First-principles data

With r2SCAN, we obtain for BiIr4S8 in C2/m an electrons per atom (filled shells, Bi 6s) of 2.0, a band centre from the Fermi level (filled shells, Bi 6s) of -10.90 eV, an electrons per atom (filled shells, Bi 6p) of 2.5, a band centre from the Fermi level (filled shells, Bi 6p) of -3.33 eV, an electrons per atom (filled shells, Ir 5d) of 7.5 and a band centre from the Fermi level (filled shells, Ir 5d) of -3.57 eV.

Calculations on Ba6Pd2Pt in Pnnm with r2SCAN yield a field gradient Vzz (Pd) of -0.71 ×10²¹ V/m², a field gradient's asymmetry (Pd) of 0.36, a quadrupole coupling size (Pd) of 11.4 MHz and a highest NQR line (Pd) of 3.33 MHz.

Calculations on Hf3RhC in Cmcm with r2SCAN yield an interband ε2 (0.5 eV) of 57, an interband ε2 (0.75 eV) of 41, an interband ε2 (1 eV) of 37, an interband ε2 (1.25 eV) of 31, an interband ε2 (1.5 eV) of 27 and an interband ε2 (2 eV) of 18.

Calculations on LaCeAsO2 in I4mm with r2SCAN yield an electrons per atom (filled shells, Ce 4f) of 1.0, a band centre from the valence band top (filled shells, Ce 4f) of -1.76 eV, an electrons per atom (filled shells, As 4s) of 1.6, a band centre from the valence band top (filled shells, As 4s) of -9.60 eV, an electrons per atom (filled shells, As 4p) of 3.8 and a band centre from the valence band top (filled shells, As 4p) of -1.37 eV.

Calculations on RbErBeF6 in P21/m with HSE06 (remark: 4f levels left out) yield a calculated band gap of 9.90 eV.

With r2SCAN, we obtain for Sc2CoNi in P4/mmm a site moments (Sc) of -0.19 μB, a site moments (Co) of 1.28 μB and a site moments (Ni) of 0.23 μB.

With r2SCAN, we obtain for SrCuZn2Al in Imm2 a unscreened plasma energy of free electrons of 5.94 eV, a least unscreened plasma energy over polarisations of 5.17 eV, a lowest plasmon of 12.12 eV, a plasmonic quality −ε1/ε2 at 633 nm of 1.0, a sunlight absorbed by an opaque piece of 29 % and a daylight through a 10 nm film of 30 %.

Calculations on TlAg2VS4 in I-42m with r²SCAN shifted to the HSE06 gap yield a calculated onset above band gap of 0.00 eV, an onset of direct absorption at 10 per μm of 1.21 eV, a direct absorption at 589 nm of 21 per μm and an efficiency of an ideal solar cell 0.5 μm thick by direct absorption of 26.0 %.

With r²SCAN+U+rVV10, we obtain for Rb2CaCrCl6 in I4/mmm an electron effective mass of 2.20 m_e.

With r²SCAN+rVV10, we obtain for KCr2Te4 in P2/m a magnetic moment of 0.79 μB/atom.

With r²SCAN shifted to the HSE06 gap, we obtain for Rb3La2YO6 in C2/m a refractive index at long wavelengths of 1.84, an electronic permittivity of 3.39, a refractive index at 589 nm of 1.87, a birefringence at long wavelengths of 0.074, a birefringence at 589 nm of 0.080 and a Abbe number of 38.

Calculations on SrAl2Ge2 in I4/mmm with r2SCAN yield an electrons per atom (filled shells, Al 3p) of 1.9, a band centre from the Fermi level (filled shells, Al 3p) of -5.18 eV, an electrons per atom (filled shells, Ge 4s) of 1.5, a band centre from the Fermi level (filled shells, Ge 4s) of -8.27 eV, an electrons per atom (filled shells, Ge 4p) of 3.4 and a band centre from the Fermi level (filled shells, Ge 4p) of -2.91 eV.